Calculated properties

We ran WC on the vanadium iron oxide VFeO3 (No. 146) and found that its net magnetization is 0.2 μB/atom. Experiment gives VFeO3 (phase not stated) a saturation moment per atom of 0.03 μB (4.2 K, at 11 kG, weak net moment, vibrating coil magnetometer).

We ran revTPSS on CoC2N2S2 (No. 12) (pressurized to 2 GPa) and found that its net magnetization is 0.3 μB/atom.